First-principles data

| crystal | symmetry | case | functional | E_surf [J/m^2] |
|---|---|---|---|---|
| BaMg2O3 | Immm | (011) surface, ending in half a plane of Ba over O | r2SCAN meta-GGA | 1.02 |